Calculated properties

Formula  Space group  Case  Functional  Remark  Spin polarisation near the Fermi level [%]
Mn2NiAu  P4/mmm  (110) surface, 6.3 Å film  PBE  doubtful  -34.87